First-principles data

Task: estimate the r²SCAN+rVV10 result for B1 rubidium fluoride.
Answer: density 3.98 g/cm³ and cohesive energy 3.78 eV/atom
When it is measured, the density is 3.74 g/cm³ (rock-salt) and the cohesive energy is 171.5 kcal/mol.